| crystal | case | method | result |
|---|---|---|---|
| AlN(10-10) surface passivated with one fluorine atom on every top-layer aluminum and one hydrogen atom on every top-layer nitrogen | etch step *AlF + *NH + HF(g) + HF(g) → *AlF-F + *NH-H + HF(g) (HF splitting its H-F bond over AlF and NH, with a second HF as the proton's relay), 0.93 nm² slab model | r²SCAN+rVV10 | Al-F distance at the transition state (a bond that the reaction forms) 1.82 Å; F-H distance at the transition state (a bond that the reaction forms) 1.13 Å; N-H distance at the transition state (a bond that the reaction forms) 1.33 Å; F-H distance at the transition state (a bond that the reaction breaks, shorter of two) 1.16 Å; F-H distance at the transition state (a bond that the reaction breaks, longer of two) 1.18 Å; lower bound on the imaginary frequency of the transition state 937 cm^-1 |
| fluorinated α-Al2O3(0001), with 5.1 terminal F and 5.1 bridging F per nm² | etch step *AlF2 + HF(g) → *AlF2-F + H (on 1 O) (HF splitting its H-F bond), 1.37 nm² cell | r²SCAN+rVV10 | Al-F distance at the transition state (a bond that the reaction forms) 2.04 Å; scissile F–H bond length in the transition structure 0.95 Å; lower bound on the imaginary frequency of the transition state 280 cm^-1 |